Calculated properties

[PBE+D3(BJ)] Ga3AlAs4 (Cm), (010) surface, 10.2 Å film (remark: doubtful: it includes the strain energy of another functional's geometry): γ_surf = 0.75 J/m^2
[PET-OMat-S (machine-learned potential)] β-tin Si (I41/amd), (110) surface, 6.8 Å film: γ_surf = 1.08 J/m^2 [expt.: Si (Fd-3m): surface energy 1.81 J/m² (single crystal, (110) face, double cantilever beam)]
[vdW-DF2] RuCo3Ni2 (P3m1), (11-20) surface, 7.6 Å film (remark: doubtful: it includes the strain energy of another functional's geometry): γ_surf = 2.10 J/m^2
[PBE+D3(BJ)] magnesium germanium nitride (P3m1), (11-20) surface, 9.7 Å film (remark: doubtful: it includes the strain energy of another functional's geometry): γ_surf = 1.44 J/m^2